Crystal	Symmetry	Case	Functional	DOS near E_F (about ±0.4 eV) [states/eV per atom]
Ca2RhIn3	P63/mmc	neutral In interstitial, 36-atom cell	LDA	0.456